Simulation summary

According to GGA-PBE, a neutral O vacancy (site 1 of 4) in KLaTi2O6 [Cm] (30-atom cell) has an average outward displacement of the defect's nearest neighbors of 0.140 Å and a maximum host-atom displacement of 0.432 Å.
At the GGA-PBEsol level, a neutral Ga vacancy (site 1 of 3) in Ga3Al2As4Sb [R3m] (30-atom cell) shows an average outward displacement of the defect's nearest neighbors of -0.389 Å and a maximum host-atom displacement of 0.440 Å.
According to GGA-PBEsol, a neutral vacant Sb site (site 2 of 6) in ordered In0.5Al0.5Sb [Cm] (36-atom simulation cell) has an average outward displacement of the defect's nearest neighbors of -0.392 Å and a maximum host-atom displacement of 1.343 Å.
According to GGA-PBE, a neutral O vacancy (next to 3 Al and 1 Cd) in MgCdAl4O8 [F-43m] (28-atom cell) has an average outward displacement of the defect's nearest neighbors of -0.107 Å and a maximum host-atom displacement of 0.619 Å.
According to DFT-LDA, a neutral vacant C site in TaNbCN [R3m] (28-atom simulation cell) has an average outward displacement of the defect's nearest neighbors of -0.024 Å and a maximum host-atom displacement of 0.055 Å.
At the GGA-PBE level, a neutral Sn-on-Si antisite (site 3 of 4) in ordered Sn0.2Si0.8C [R3m] (30-atom simulation cell) shows an average outward displacement of the defect's nearest neighbors of 0.205 Å and a maximum host-atom displacement of 0.210 Å.
According to PBE+D3(BJ), a neutral vacant Bi site (next to 3 S and 3 Te) in BiSbSTe2 [P1] (30-atom simulation cell) has an average outward displacement of the defect's nearest neighbors of 0.017 Å and a maximum host-atom displacement of 0.491 Å.
At the r2SCAN meta-GGA level, a neutral vacant Ti site (next to 2 C and 4 N) in Ti6CN5 [P-1] (24-atom simulation cell) shows an average outward displacement of the defect's nearest neighbors of 0.073 Å and a maximum host-atom displacement of 0.094 Å.
According to r2SCAN meta-GGA, a neutral vacant Cu site in RbThCuS3 [Cmcm] (36-atom simulation cell) has an average outward displacement of the defect's nearest neighbors of 0.207 Å and a maximum host-atom displacement of 0.235 Å.
At the GGA-PBE level, a neutral vacant W site (next to 2 Ge and 4 Si) in ordered WSi0.5Ge0.5 [Pmm2] (32-atom simulation cell) shows an average outward displacement of the defect's nearest neighbors of -0.113 Å and a maximum host-atom displacement of 0.156 Å.
At the GGA-PBEsol level, a neutral Nb-on-Ti antisite in TiNbSi4 [Amm2] (30-atom simulation cell) shows an average outward displacement of the defect's nearest neighbors of 0.030 Å and a maximum host-atom displacement of 0.042 Å.
At the r2SCAN meta-GGA level, a neutral vacant W site in tungstia (WO3) [P4/nmm] (32-atom simulation cell) shows an average outward displacement of the defect's nearest neighbors of -0.095 Å and a maximum host-atom displacement of 0.870 Å.
According to GGA-PBEsol, a neutral vacant Ga site in In2GaAs3 [P3m1] (24-atom simulation cell) has an average outward displacement of the defect's nearest neighbors of -0.252 Å and a maximum host-atom displacement of 0.619 Å.
At the GGA-PBEsol level, a neutral vacant Na site in Na2CdCl4 [Pbam] (28-atom simulation cell) shows an average outward displacement of the defect's nearest neighbors of 0.083 Å and a maximum host-atom displacement of 0.294 Å.
According to r2SCAN meta-GGA, a neutral Sc vacancy (6-fold site) in Sc3C2F [P-3m1] (24-atom cell) has an average outward displacement of the defect's nearest neighbors of 0.083 Å and a maximum host-atom displacement of 0.084 Å.
According to GGA-PBEsol, a neutral vacant Ta site (site 1 of 2) in ordered TaW0.5Mo0.5C2 [Amm2] (24-atom simulation cell) has an average outward displacement of the defect's nearest neighbors of 0.119 Å and a maximum host-atom displacement of 0.151 Å.
At the GGA-PBEsol level, a neutral vacant La site in LaPt4In [I-4m2] (+1% biaxial strain in the (001) plane, 24-atom supercell) shows an average outward displacement of the defect's nearest neighbors of -0.176 Å and a maximum host-atom displacement of 0.752 Å.
According to GGA-PBEsol, a neutral vacant As site in Al6As2PSb3 [P31m] (36-atom simulation cell) has an average outward displacement of the defect's nearest neighbors of -0.420 Å and a maximum host-atom displacement of 1.275 Å.
At the GGA-PBE level, a neutral vacant N site (next to 6 Sc) in ordered Sc0.75In0.25N [C2/m] (32-atom simulation cell) shows an average outward displacement of the defect's nearest neighbors of 0.088 Å and a maximum host-atom displacement of 0.098 Å.
At the rev-vdW-DF2 level, a neutral vacant W site (next to 6 Se) in ordered W0.75Mo0.25SeTe [P3m1] (36-atom simulation cell) shows an average outward displacement of the defect's nearest neighbors of 0.062 Å and a maximum host-atom displacement of 0.107 Å.
At the GGA-PBE level, a neutral vacant O site (site 1 of 2) in ordered Mg0.5Zn0.5O [Cmmm] (32-atom simulation cell) shows an average outward displacement of the defect's nearest neighbors of -0.099 Å and a maximum host-atom displacement of 0.199 Å.
According to GGA-PBEsol, a neutral vacant O site in low cristobalite (silicon(IV) oxide) (24-atom simulation cell) has an average outward displacement of the defect's nearest neighbors of -0.291 Å and a maximum host-atom displacement of 0.867 Å.
At the r2SCAN meta-GGA level, a neutral As-on-In antisite (next to 1 As and 3 Sb) in ordered In0.6Ga0.4As0.6Sb0.4 [Cm] (30-atom simulation cell) shows an average outward displacement of the defect's nearest neighbors of -0.020 Å and a maximum host-atom displacement of 0.081 Å.
According to GGA-PBEsol, a neutral Hg-on-Cd antisite in ordered Cd0.5Hg0.5Te [P3m1] (36-atom simulation cell) has an average outward displacement of the defect's nearest neighbors of 0.005 Å and a maximum host-atom displacement of 0.010 Å.